DFT results

In2Ga4P3Sb3 (#25), neutral antisite In on the Ga sublattice (In_Ga) (next to 4 P), calculated in a cell of 24 atoms
functional: DFT (r2SCAN)
DOS within ~0.4 eV of E_F: 0.024 states/eV per atom